| crystal | case | theory | remark | result |
|---|---|---|---|---|
| α-cristobalite SiO2(101) surface with a single-silanol density of 4.9 nm⁻² | reaction O-Zr(NEtMe)3* + NH3 → O-Zr(NH2)(NEtMe)2* + HNEtMe (co-reactant's ligand exchange; following O-H* + Zr(NEtMe)4 → O-Zr(NEtMe)3* + HNEtMe; the grafted Zr is bonded to one O and one OH of the surface), 1.63 nm² supercell | transition-state theory on r2SCAN+rVV10 | this method missed its lab check on barriers; a lower path may exist; the products lie above the transition state | log10 of the rate in s⁻¹ per unoccupied site for gas-phase reactant at 1 Torr crossing the barrier at 100 °C 4.8; log10 of the rate in s⁻¹ per unoccupied site for gas-phase reactant at 1 Torr crossing the barrier at 200 °C 4.1; log10 of the rate in s⁻¹ per unoccupied site for gas-phase reactant at 1 Torr crossing the barrier at 300 °C 3.7; log10 of the rate in s⁻¹ per unoccupied site for gas-phase reactant at 1 Torr crossing the barrier at 400 °C 3.4; log10 of the surface reaction rate constant in s⁻¹, starting from the adsorbed state, at 100 °C 4.8; log10 of the surface reaction rate constant in s⁻¹, starting from the adsorbed state, at 200 °C 6.4 |
| Si(110) surface with each topmost Si atom bonded to one H atom | etch step (*Si)(*SiH)2SiH + HBr(g) → (*Si)(*SiH)SiHBr + *SiH2 (HBr breaking the Si-Si chain bond), cell area 1.25 nm² | transition-state theory on HSE06-D3(BJ)//r2SCAN+rVV10 | r2SCAN+rVV10 missed its lab check on barriers | log10 of the forward rate per vacant site (s⁻¹) from the gas at a reactant partial pressure of 1 Torr and 25 °C -22.3; log10 of the forward rate per vacant site (s⁻¹) from the gas at a reactant partial pressure of 1 Torr and 250 °C -11.3; log10 of the forward rate per vacant site (s⁻¹) from the gas at a reactant partial pressure of 1 Torr and 600 °C -5.4; log10 k (k in s⁻¹, reaction from the adsorbed state, 25 °C) -15.9; log10 k (k in s⁻¹, reaction from the adsorbed state, 250 °C) -3.9 |